Computed values

crystal; space group; system; method; remark; result
H at an interstitial site in amorphous In-Sn oxide (In:Sn = 5:1 at. ratio); -; S3 (155-atom structural model); hybrid DFT (HSE06); "a learned potential made the glass; not checked against measurements; the RPA puts such levels lower in energy"; "level depth E_C − ε(+1/-1) with each charge at its own most stable site (charge -1 limited to the hydride form) -1.39 eV; defect level +1/-1 below E_C (positive = below the CBM), with each charge state at its minimum-energy site -0.85 eV"
amorphous In-Ga oxide (In:Ga = 2:1); -; "O atom (bonded to 1 In and 2 Ga; 2.85 Å from the defect) at an O vacancy (charge +2; the missing O was bonded to 1 In and 2 Ga; nearest metals Ga at 2.6 Å, In at 2.7 Å, In at 2.9 Å, Ga at 2.9 Å and Ga at 3.5 Å)"; DFT (r2SCAN); "not checked against measurements; a learned potential made the glass; includes a lasting rearrangement of the glass; without the cell's charged background, about 0.2 eV higher per unit of positive charge; with the core hole its sign may differ"; "ΔE_B(O 1s, initial state) with respect to the pristine-film O average 0.55 eV; initial-state chemical shift of the O 1s XPS binding energy from the same atom's defect-free value 0.00 eV"
C54-TiSi2(001), restructured from the clean surface, after adsorbing 11.5 I per nm²; -; removal of one surface atom as TiI4(g), A = 1.57 nm² per surface cell; rev-vdW-DF2//r2SCAN+rVV10; "not checked against measurements; a rebuilt layer, which a real surface needn't reach; an upper bound"; ΔE_removal at the most favorable site found, with any ligands drawn from the surface 0.47 eV
SnSSe on SnSe2 with the Se plane at the interface (Se-Sn-S upward), AbC BcA stacking; -; bottom-up stacking notation, uppercase anions, strained into a commensurate 1×1 cell; DFT (LDA); not checked against measurements; "valence band edge E_v relative to the vacuum above the top surface -6.296 eV; E_C − E_vac,top -5.950 eV"
HfZrO4; Pc; Rh on Hf's site, net spin 1 μB at charge -2 and 0 μB at charge -3, in a metastable form at charge -2; DD-r2SCAN; -; "offset ΔQ of the potential energy curve minima for charge states -2 and -3 3.14 amu^½ Å; largest single-atom relaxation between charge states -2 and -3 0.43 Å"
HfSiO4; I41/amd; Al on Si's site next to Ti on Hf's site, charge +2, spin 3/2, about C1 symmetry, nucleus: Hf with 8 O at 2.05 to 2.31 Å, 4.05 Å from the atom with the most spin; PBEsol on HSE06 geometries; -; spin-up minus spin-down electron count in the atom's Voronoi cell -0.010 electrons
multilayer WSe2 (N = 4, layer sequence AbA CaC AcA CaC); -; site order: bottom to top, uppercase = anion; optB86b-vdW; "not checked against measurements; sensitive to the choice of valence shells"; interlayer binding energy per van der Waals gap 25.19 meV Å⁻²
protolytic cleavage of a ligand from HfCl4 by (CH3)3CNH2 yielding Hf((CH3)3CNH)Cl3 and HCl in the gas phase; -; -; transition-state theory with Eckart tunneling on PW6B95-D3(BJ)//ωB97X-D3(BJ); the same calculation in ωB97M-V missed its lab check on rates; "log10 k_HPL at 100 °C (k in cm³/molecule/s) -22.2; log10 k_HPL at 200 °C (k in cm³/molecule/s) -20.7; log10 k_HPL at 300 °C (k in cm³/molecule/s) -19.6; log10 k_HPL at 400 °C (k in cm³/molecule/s) -18.8"
first transition state in the aqueous oxidation of the Si-H bond of Si(OSiH3)3-H (a cluster model of silicon's native oxide) by H2SO5; -; "3 further explicit waters, etchant at 1 mol/L, its parts already together, multistep oxidation; at this point: Si-O forms and 2 H transfers"; B3LYP-D4/C-PCM; a structure keeps a stray imaginary mode; "distance between the central Si and the leaving H 1.456 Å; imag. freq. (abs. value) 340 1/cm; forming Si–O bond distance 2.236 Å; forming bond–leaving group bond angle 80 deg"
elementary step H2O2* → OOH* + H* on Ir(111) precovered with 1.9 cyclopentadienyl groups per nm²; -; lateral cell area: 1.61 nm²; optB88-vdW//rev-vdW-DF2; "the same calculation in rev-vdW-DF2 missed its lab check on clean surfaces' barriers; the layer has a lower arrangement that the search missed; any barrier to entering the layer is left out"; E_TS relative to the gas-phase reactant -0.29 eV
AlP (F-43m) with Si on 3.12% of the P sites (7.6×10²⁰ cm⁻³); -; periodic array of neutral dopants, at the undoped r2SCAN lattice, site symmetry -43m, no spin-orbit coupling; LAK on r2SCAN geometries; "not checked against measurements; another form is close in energy, and other methods may prefer it; its carriers are neither clearly free nor bound"; "CBM shift upon doping, with host-core alignment 0.030 eV; Bloch character retained by the conduction band edge 100 %; CBM weight on Si 1.0 %; energy of the minority-spin conduction band edge relative to the majority-spin edge 0.007 eV"
bare WC(0001), ending in W; -; ordered monolayer of the carboxylic acid C9H18O2 (R-COOH → RCOO* + ½ H2, R = octyl), 3.9 molecules per nm², 2 per cell; optB88-vdW on rev-vdW-DF2 geometries; "not checked against measurements; a carboxylate has bent over, and binds through its carbon too"; reaction energy per molecule relative to the uncoated surface and gas-phase molecules (negative = favorable) -2.84 eV
hydroxylated monoclinic HfO2(001) surface bearing 7.6 bridging OH per nm²; -; "reaction O-H* + O-Ti(OiPr)3* → (O)2Ti(OiPr)2* + iPrOH (later ligand exchange; following O-H* + Ti(OiPr)4 → O-Ti(OiPr)3* + iPrOH; the grafted Ti is bonded to two O and one OH of the surface), lateral cell size 1.06 nm²"; RPBE//r2SCAN+rVV10; "r2SCAN+rVV10 missed its lab check on barriers; the path ends above the lowest product, and the step's own rise may be far lower"; overall activation energy (maximum energy increase from any state to any later state, including desorption) 0.93 eV
adsorbed SiH3SiH2 on a CoSi(100) surface terminated by cobalt and silicon and already carrying 2.6 acetylacetonate ligands per square nanometer; -; 1.56 nm² cell, acac: acetylacetonate; optB88-vdW//rev-vdW-DF2; the same calculation in rev-vdW-DF2 missed its lab check on clean surfaces; E_form using SiH4 gas and H2 gas as references -0.64 eV
amorphous oxide with a metal composition of In:Ga:Zn = 1:3:6; -; Zn atom (bonded to 4 O at 1.90 to 2.04 Å), undefected host, quenched structure no. 5; HSE06 on r2SCAN geometries; "such values missed their lab check; a learned potential made the glass"; ⁶⁷Zn quadrupolar coupling constant C_Q -19.9 MHz
α-Al2O3; -; defect pair of a magnesium-on-aluminum substitution and a carbon-on-aluminum substitution, lowest-energy configuration for each charge state; hybrid DFT (HSE06); "the supercell may bias an open shell's anisotropy; not checked against measurements"; "P_min (q = +1, E_F at VBM), lowest principal value of the elastic dipole tensor P_ij (P > 0 for expansion) 2.0 eV; intermediate principal value of the force dipole tensor (elastic dipole, positive for dilation of the crystal) in the +1 charge state, E_F at the valence band top 5.9 eV; maximum eigenvalue of the elastic dipole tensor P_ij for q = +1 and E_F = E_VBM (positive = expansive) 23.8 eV"